DFT results

[DFT (r2SCAN)] amorphous oxide with a metal composition of In:Ga:Zn = 2:1:3, O atom (bonded to 3 In; to 3 In and 1 Zn without the defect; 2.76 Å from the defect) at an O vacancy holding two H (charge 0; as two H on metals; the missing O was bonded to 1 In and 2 Zn; nearest metals Zn at 2.2 Å, In at 2.2 Å, Zn at 2.4 Å, In at 2.9 Å and Zn at 3.2 Å) (remark: not checked against measurements; a learned potential made the glass; with the core hole its sign may differ): initial-state O 1s core-level binding energy shift relative to the O average in the defect-free film = -0.62 eV, O 1s binding energy shift without final-state effects, relative to the same atom in the absence of the defect = -0.16 eV
[DFT (r2SCAN)] low-density amorphous structure of InGaZnO4 at 5.24 grams per cubic centimetre, O atom (bonded to 2 In and 1 Ga; 2.80 Å from the defect) at an O vacancy holding two H (charge 0; as two H on metals; the missing O was bonded to 1 In, 1 Ga and 1 Zn; nearest metals Ga at 1.7 Å, Zn at 1.8 Å, In at 2.7 Å, Zn at 2.8 Å and In at 3.5 Å) (remark: not checked against measurements; a learned potential made the glass; with the core hole its sign may differ): initial-state O 1s core-level binding energy shift relative to the O average in the defect-free film = -0.31 eV, O 1s binding energy shift without final-state effects, relative to the same atom in the absence of the defect = -0.09 eV
[DFT (r2SCAN)] amorphous InZnO_x (In/Zn = 1/3), O atom (bonded to 3 In and 1 Zn; 3.89 Å from the defect) at an O vacancy holding one H (charge +1; as H on metal; the missing O was bonded to 2 In and 2 Zn; nearest metals Zn at 1.8 Å, In at 2.2 Å, In at 2.4 Å, Zn at 2.6 Å and Zn at 3.0 Å) (remark: not checked against measurements; a learned potential made the glass; without the cell's charged background, about 0.2 eV higher per unit of positive charge; with the core hole its sign may differ): initial-state O 1s core-level binding energy shift relative to the O average in the defect-free film = -0.33 eV, O 1s binding energy shift without final-state effects, relative to the same atom in the absence of the defect = 0.04 eV
[DFT (r2SCAN)] Ga2O3 with an amorphous structure, O atom (bonded to 3 Ga; 3.98 Å from the defect) at an O vacancy holding one H (charge -1; as H on metal; the missing O was bonded to 3 Ga; nearest metals Ga at 1.7 Å, Ga at 1.9 Å, Ga at 2.2 Å, Ga at 2.7 Å and Ga at 3.2 Å) (remark: not checked against measurements; a learned potential made the glass; metals trap two of the electrons, and in HSE06 such forms are almost never as stable as charge +1; without the cell's charged background, about 0.2 eV higher per unit of positive charge; with the core hole its sign may differ): initial-state O 1s core-level binding energy shift relative to the O average in the defect-free film = -0.45 eV, O 1s binding energy shift without final-state effects, relative to the same atom in the absence of the defect = 0.00 eV
[DFT (r2SCAN)] amorphous oxide with a metal composition of In:Ga:Zn = 4:1:1, O atom (bonded to 4 In; 2.77 Å from the defect) at an O vacancy holding one H (charge +1; as H on metal; the missing O was bonded to 4 In; nearest metals In at 2.0 Å, In at 2.1 Å, In at 2.2 Å, In at 2.8 Å and In at 3.7 Å) (remark: not checked against measurements; a learned potential made the glass; without the cell's charged background, about 0.2 eV higher per unit of positive charge; with the core hole its sign may differ): initial-state O 1s core-level binding energy shift relative to the O average in the defect-free film = 0.01 eV, O 1s binding energy shift without final-state effects, relative to the same atom in the absence of the defect = 0.23 eV
[DFT (r2SCAN)] amorphous Ga-Zn oxide (Ga:Zn = 1:5), O atom (neighbours Zn at 1.86 Å (which has 4 O), Zn at 1.90 Å (4 O), Zn at 1.93 Å (4 O); 2.78 Å from the defect) at an O vacancy holding one H (charge -1; as H on metal; the missing O was bonded to 4 Zn; nearest metals Zn at 1.8 Å, Zn at 1.8 Å, Zn at 2.2 Å, Zn at 2.7 Å and Zn at 3.3 Å) (remark: not checked against measurements; a learned potential made the glass; metals trap two of the electrons, and in HSE06 such forms are almost never as stable as charge +1; without the cell's charged background, about 0.2 eV higher per unit of positive charge; with the core hole its sign may differ): initial-state O 1s core-level binding energy shift relative to the O average in the defect-free film = -0.51 eV, O 1s binding energy shift without final-state effects, relative to the same atom in the absence of the defect = 0.41 eV
[DFT (r2SCAN)] In2O3 with an amorphous structure, O atom (bonded to 3 In; 3.92 Å from the defect) at interstitial H (charge -1; as H on metal; nearest metals In at 1.9 Å, In at 1.9 Å, In at 2.6 Å, In at 2.6 Å and In at 3.8 Å) (remark: not checked against measurements; a learned potential made the glass; usually not the lowest form at this charge; without the cell's charged background, about 0.2 eV higher per unit of positive charge; with the core hole its sign may differ): initial-state O 1s core-level binding energy shift relative to the O average in the defect-free film = -0.26 eV, O 1s binding energy shift without final-state effects, relative to the same atom in the absence of the defect = -0.12 eV
[DFT (r2SCAN)] amorphous InZnO_x (In/Zn = 1/2), O atom (bonded to 1 In and 3 Zn; 3.20 Å from the defect) at an O vacancy holding one H (charge -1; as H on metal; the missing O was bonded to 1 In and 2 Zn; nearest metals Zn at 1.8 Å, Zn at 2.0 Å, In at 2.2 Å, In at 3.2 Å and Zn at 3.3 Å) (remark: not checked against measurements; a learned potential made the glass; it may ionize in a larger cell; metals trap two of the electrons, and in HSE06 such forms are almost never as stable as charge +1; without the cell's charged background, about 0.2 eV higher per unit of positive charge; with the core hole its sign may differ): initial-state O 1s core-level binding energy shift relative to the O average in the defect-free film = 0.38 eV, O 1s binding energy shift without final-state effects, relative to the same atom in the absence of the defect = 0.07 eV
[DFT (r2SCAN)] amorphous oxide with a metal composition of In:Ga:Zn = 1:2:1, O atom (neighbours Zn at 1.98 Å (which has 4 O), Zn at 2.00 Å (4 O), In at 2.17 Å (6 O), In at 2.22 Å (5 O); 2.65 Å from the defect) at interstitial H (charge -1; as H on metal; nearest metals In at 1.8 Å, Ga at 2.2 Å, Ga at 2.7 Å, Zn at 3.1 Å and In at 3.1 Å) (remark: not checked against measurements; a learned potential made the glass; usually not the lowest form at this charge; without the cell's charged background, about 0.2 eV higher per unit of positive charge; with the core hole its sign may differ): initial-state O 1s core-level binding energy shift relative to the O average in the defect-free film = -0.30 eV, O 1s binding energy shift without final-state effects, relative to the same atom in the absence of the defect = -0.62 eV
[DFT (r2SCAN)] amorphous oxide with a metal composition of In:Ga:Zn = 4:2:3, O atom (bonded to 2 In and 2 Zn; 3.01 Å from the defect) at an O vacancy (charge +2; the missing O was bonded to 2 In, 1 Ga and 1 Zn; nearest metals Zn at 1.8 Å, Ga at 2.5 Å, In at 2.6 Å, In at 2.7 Å and Zn at 3.5 Å) (remark: not checked against measurements; a learned potential made the glass; the structure isn't a minimum in HSE06; without the cell's charged background, about 0.2 eV higher per unit of positive charge; with the core hole its sign may differ): initial-state O 1s core-level binding energy shift relative to the O average in the defect-free film = 0.21 eV, O 1s binding energy shift without final-state effects, relative to the same atom in the absence of the defect = 0.06 eV
[DFT (r2SCAN)] amorphous oxide with a metal composition of In:Ga:Zn = 2:1:1, O atom (neighbours Ga at 1.85 Å (which has 4 O), Zn at 1.90 Å (4 O), In at 2.22 Å (4 O), In at 2.32 Å (6 O); 3.49 Å from the defect) at an O vacancy holding one H (charge +1; as H on metal; the missing O was bonded to 1 In and 2 Ga; nearest metals In at 1.9 Å, Ga at 2.4 Å, Ga at 2.7 Å, Zn at 3.2 Å and Zn at 3.3 Å) (remark: not checked against measurements; a learned potential made the glass; without the cell's charged background, about 0.2 eV higher per unit of positive charge; with the core hole its sign may differ): initial-state O 1s core-level binding energy shift relative to the O average in the defect-free film = -0.07 eV, O 1s binding energy shift without final-state effects, relative to the same atom in the absence of the defect = -0.35 eV
[DFT (r2SCAN)] amorphous In-Ga oxide (In:Ga = 3:1), O atom (bonded to 4 In; to 3 In without the defect; 3.21 Å from the defect) at an O vacancy holding one H (charge +1; as H on metal; the missing O was bonded to 3 In and 1 Ga; nearest metals In at 2.1 Å, In at 2.4 Å, In at 2.5 Å, Ga at 3.2 Å and Ga at 3.4 Å) (remark: not checked against measurements; a learned potential made the glass; includes a lasting rearrangement of the glass; without the cell's charged background, about 0.2 eV higher per unit of positive charge; with the core hole its sign may differ): initial-state O 1s core-level binding energy shift relative to the O average in the defect-free film = 0.03 eV, O 1s binding energy shift without final-state effects, relative to the same atom in the absence of the defect = 0.15 eV
[DFT (r2SCAN)] amorphous oxide with a metal composition of In:Ga:Zn = 3:2:1, O atom (bonded to 1 In and 2 Ga; 3.50 Å from the defect) at interstitial H (charge -1; as H on metal; nearest metals Zn at 1.8 Å, In at 1.9 Å, Ga at 2.9 Å, Zn at 3.1 Å and In at 3.1 Å) (remark: not checked against measurements; a learned potential made the glass; usually not the lowest form at this charge; without the cell's charged background, about 0.2 eV higher per unit of positive charge; with the core hole its sign may differ): initial-state O 1s core-level binding energy shift relative to the O average in the defect-free film = -0.17 eV, O 1s binding energy shift without final-state effects, relative to the same atom in the absence of the defect = -0.23 eV
[DFT (r2SCAN)] amorphous In-Ga-Zn oxide (In:Ga:Zn = 2:3:1), O atom (bonded to 3 Ga; 3.76 Å from the defect) at an O vacancy holding two H (charge 0; as two H on metals; the missing O was bonded to 1 In and 2 Ga; nearest metals Ga at 1.8 Å, In at 2.1 Å, Ga at 2.5 Å, Zn at 3.3 Å and Ga at 3.4 Å) (remark: not checked against measurements; a learned potential made the glass; with the core hole its sign may differ): initial-state O 1s core-level binding energy shift relative to the O average in the defect-free film = -0.89 eV, O 1s binding energy shift without final-state effects, relative to the same atom in the absence of the defect = -0.05 eV
[DFT (r2SCAN)] amorphous oxide with a metal composition of In:Ga:Zn = 5:1:3, O atom (bonded to 1 In, 1 Ga and 1 Zn; 3.18 Å from the defect) at interstitial H (charge +1; as a hydroxyl; nearest metals Zn at 2.3 Å, In at 2.6 Å, In at 2.7 Å, In at 2.7 Å and Zn at 3.0 Å) (remark: not checked against measurements; a learned potential made the glass; without the cell's charged background, about 0.2 eV higher per unit of positive charge; with the core hole its sign may differ): initial-state O 1s core-level binding energy shift relative to the O average in the defect-free film = 0.25 eV, O 1s binding energy shift without final-state effects, relative to the same atom in the absence of the defect = 0.24 eV
[DFT (r2SCAN)] amorphous oxide with a metal composition of In:Ga:Zn = 1:3:6, interstitial H (charge +1) (remark: not checked against measurements; a learned potential made the glass; without the cell's charged background, about 0.2 eV higher per unit of positive charge; with the core hole its sign may differ; some sites aren't minima in HSE06; some sites include a lasting rearrangement of the glass): initial-state O 1s core-level shift (CLS) in binding energy versus the same atoms in the pristine host, averaged first over non-OH O within a 4 Å radius of the defect and then over 15 defect sites = 0.09 eV, initial-state O 1s core-electron binding energy shift (ΔCEBE) from the same atoms in the defect-free host, averaged over non-hydroxyl O within 4 Å of the defect, minimum of 15 sites sampled = -0.13 eV, initial-state ΔEB(O 1s) (mean for non-hydroxyl O within 4 Å of the defect, referenced to the same atoms in the defect-free cell, highest of 15 sites) = 0.18 eV
[DFT (r2SCAN)] amorphous oxide with a metal composition of In:Ga:Zn = 1:1:2, O atom (bonded to 2 In and 2 Zn; 2.37 Å from the defect) at interstitial H (charge -1; as a hydroxyl; nearest metals Zn at 2.4 Å, Zn at 2.5 Å, Zn at 2.6 Å, In at 2.8 Å and Zn at 3.1 Å) (remark: not checked against measurements; a learned potential made the glass; it may ionize in a larger cell; metals trap two of the electrons, and in HSE06 such forms are almost never as stable as charge +1; without the cell's charged background, about 0.2 eV higher per unit of positive charge; with the core hole its sign may differ): initial-state O 1s core-level binding energy shift relative to the O average in the defect-free film = -0.29 eV, O 1s binding energy shift without final-state effects, relative to the same atom in the absence of the defect = -0.07 eV
[DFT (r2SCAN)] amorphous In-Ga oxide (In:Ga = 1:1), O atom (bonded to 1 In and 2 Ga; 3.98 Å from the defect) at interstitial H (charge +1; as a hydroxyl; nearest metals Ga at 2.4 Å, In at 2.6 Å, In at 2.6 Å, In at 2.9 Å and In at 3.2 Å) (remark: not checked against measurements; a learned potential made the glass; without the cell's charged background, about 0.2 eV higher per unit of positive charge; with the core hole its sign may differ): initial-state O 1s core-level binding energy shift relative to the O average in the defect-free film = 0.79 eV, O 1s binding energy shift without final-state effects, relative to the same atom in the absence of the defect = 0.01 eV
[DFT (r2SCAN)] amorphous oxide with a metal composition of In:Ga:Zn = 2:1:2, O atom (bonded to 2 In, 1 Ga and 1 Zn; 3.56 Å from the defect) at interstitial H (charge -1; as a hydroxyl; nearest metals Zn at 2.5 Å, In at 2.7 Å, Ga at 2.7 Å, Ga at 2.9 Å and Ga at 3.0 Å) (remark: not checked against measurements; a learned potential made the glass; it may ionize in a larger cell; metals trap two of the electrons, and in HSE06 such forms are almost never as stable as charge +1; includes a lasting rearrangement of the glass; without the cell's charged background, about 0.2 eV higher per unit of positive charge; with the core hole its sign may differ): initial-state O 1s core-level binding energy shift relative to the O average in the defect-free film = 0.26 eV, O 1s binding energy shift without final-state effects, relative to the same atom in the absence of the defect = 0.46 eV
[DFT (r2SCAN)] amorphous oxide with a metal composition of In:Ga:Zn = 3:1:1, O atom (bonded to 3 Ga; 3.51 Å from the defect) at interstitial H (charge -1; as H on metal; nearest metals Zn at 1.7 Å, In at 1.9 Å, Zn at 2.5 Å, Ga at 3.0 Å and In at 3.1 Å) (remark: not checked against measurements; a learned potential made the glass; usually not the lowest form at this charge; without the cell's charged background, about 0.2 eV higher per unit of positive charge; with the core hole its sign may differ): initial-state O 1s core-level binding energy shift relative to the O average in the defect-free film = 0.78 eV, O 1s binding energy shift without final-state effects, relative to the same atom in the absence of the defect = 0.08 eV
[DFT (r2SCAN)] amorphous In-Ga-Zn oxide (In:Ga:Zn = 10:1:1), O atom (bonded to 3 In and 1 Zn; 2.50 Å from the defect) at interstitial H (charge +1; as a hydroxyl; nearest metals In at 2.5 Å, In at 2.6 Å, In at 2.6 Å, In at 2.9 Å and In at 3.1 Å) (remark: not checked against measurements; a learned potential made the glass; without the cell's charged background, about 0.2 eV higher per unit of positive charge; with the core hole its sign may differ): initial-state O 1s core-level binding energy shift relative to the O average in the defect-free film = 0.04 eV, O 1s binding energy shift without final-state effects, relative to the same atom in the absence of the defect = -0.45 eV
[DFT (r2SCAN)] amorphous oxide with a metal composition of In:Ga:Zn = 1:4:1, O atom (bonded to 2 Ga and 1 Zn; 2.93 Å from the defect) at interstitial H (charge -1; as H on metal; nearest metals Ga at 1.6 Å, Ga at 2.5 Å, In at 2.7 Å, Ga at 2.9 Å and Ga at 3.4 Å) (remark: not checked against measurements; a learned potential made the glass; usually not the lowest form at this charge; without the cell's charged background, about 0.2 eV higher per unit of positive charge; with the core hole its sign may differ): initial-state O 1s core-level binding energy shift relative to the O average in the defect-free film = 0.01 eV, O 1s binding energy shift without final-state effects, relative to the same atom in the absence of the defect = -0.05 eV
[DFT (r2SCAN)] amorphous In-Ga oxide (In:Ga = 1:2), O atom (bonded to 1 In and 2 Ga; 1.80 Å from the defect) at interstitial H (charge +1; as a hydroxyl; nearest metals Ga at 2.3 Å, In at 2.5 Å, In at 2.5 Å, Ga at 2.7 Å and Ga at 2.9 Å) (remark: not checked against measurements; a learned potential made the glass; without the cell's charged background, about 0.2 eV higher per unit of positive charge; with the core hole its sign may differ): initial-state O 1s core-level binding energy shift relative to the O average in the defect-free film = -0.17 eV, O 1s binding energy shift without final-state effects, relative to the same atom in the absence of the defect = 0.22 eV
[DFT (r2SCAN)] amorphous oxide with a metal composition of In:Ga:Zn = 3:1:2, O atom (bonded to 1 In, 1 Ga and 2 Zn; 2.72 Å from the defect) at an O vacancy holding one H (charge +1; as H on metal; the missing O was bonded to 2 In, 1 Ga and 1 Zn; nearest metals Zn at 2.0 Å, In at 2.1 Å, Ga at 2.3 Å, In at 2.5 Å and Zn at 3.2 Å) (remark: not checked against measurements; a learned potential made the glass; without the cell's charged background, about 0.2 eV higher per unit of positive charge; with the core hole its sign may differ): initial-state O 1s core-level binding energy shift relative to the O average in the defect-free film = 0.27 eV, O 1s binding energy shift without final-state effects, relative to the same atom in the absence of the defect = 0.04 eV